La$_{2}$LiCuZn$_{4}$ (Amm2)
functional: PET-MAD-S 1.6 (machine-learned potential)
VRH shear modulus G: 20.25 GPa
modulus of elasticity (Hill average): 54.14 GPa
Hill-averaged Poisson ratio: 0.337
polycrystalline longitudinal elastic wave velocity v$_{l}$: 3.549 km/s
v$_{t}$ (polycrystal): 1.761 km/s
Debye temperature derived from elastic moduli: 219.1 K

SrAg2Al2 (I4/mmm)
functional: PET-MAD-S 1.6 (machine-learned potential)
VRH shear modulus G: 23.41 GPa
modulus of elasticity (Hill average): 62.05 GPa
c$_{11}$: 107.2 GPa
c$_{12}$: 16.11 GPa
c$_{13}$: 51.18 GPa
c$_{33}$: 82.74 GPa